The initial uptake of MoCl5 after the inhibitor trimethoxy(phenyl)silane (100 Pa; a full layer wherever it stays) on bare Mo(110) versus amorphous SiO2 with 4.1 OH per nm² (precursor at 10 Pa) was studied in transition-state theory on r2SCAN+rVV10 (no better than guessing on published processes) (remark: this method missed its lab check on sticking probabilities; first steps on ideal surfaces, not a film's selectivity; one patch of a glass that a learned potential made; the slab has a lower form; this approach missed its lab check on selectivity; uptake on Mo(110) may be too high; uptake on SiO2 may be too low), where its log10 of the relative uptake rate on Mo(110) versus SiO2 at 250 °C equals 1.0, its log10 of the relative uptake rate on Mo(110) versus SiO2 at 400 °C equals 1.8 and its log10 of the relative uptake rate on Mo(110) versus SiO2 at 550 °C equals 2.2.